compound, space group, system, observed, functional, remark, result
chalcopyrite CGSe, -, "Ga-site Ge, 1/8 substitution", -, DFT-PBE, -, substitution energy 1.37 eV
InGaP2, P3m1, "neutral P-on-Ga antisite (site 1 of 3), 36-atom cell", -, DFT-PBE, -, mean outward shift of the defect site's first shell of neighbours 0.026 Å; largest shift of a host atom 0.138 Å
monoclinic Al4Ti, C2/m, "(100) face, 10.8 Å slab", -, r2SCAN+rVV10, -, work function 4.56 eV
hexagonal ordered In0.5Ga0.5Te, P63mc, "two-dimensional crystal, 1 monolayer", -, r2SCAN+rVV10, doubtful, ionization energy 5.55 eV
Ta3SeS3, Cm, -, -, DFT-PBE, doubtful: the cell and its end members may not have kept one structure, energy of mixing from Ta3S4 and Ta3Se4 in the C2/m structure 0.289 meV/atom
hexagonal ordered Mo0.5W0.5S2, P-6m2, "S-site As (next to 3 W), 1/16 substitution", -, PBE+D3(BJ), -, substitution energy 2.16 eV
rhombohedral ordered Mg0.5Hg0.5S, R3m, "S-site N (next to 1 Hg and 3 Mg), 25% N doping, in-plane biaxial strain of +1.5%, (0001) orientation (pseudocubic {111})", -, DFT-PBEsol, "doubtful: differences from other cells or methods may come from unequal k-meshes, smearings or other settings", largest spin moment on one atom 0.555 μB
trigonal InScYN3, P3m1, "neutral In-on-Sc antisite defect, 24-atom cell, μi = μi(pure element)", -, PET-OMat-S (machine-learned potential), -, formation energy 4.42 eV
monoclinic Rh5Ru, C2/m, "(100) face, 22.7 Å slab", -, DFT-PBEsol, -, work function 5.08 eV
orthorhombic titanium monosilicide, Cmmm, -, -, LAK, -, density of states within about 0.4 eV of the Fermi level 0.532 states/eV per atom
lead monosulfide, -, two-dimensional crystal, -, HSEsol, -, theoretical band gap 1.95 eV
orthorhombic yttrium sesquioxide, Pbcn, -, Y2O3 (Ia-3): band gap 5.5 eV, HSE06@PBE, -, theoretical band gap 6.21 eV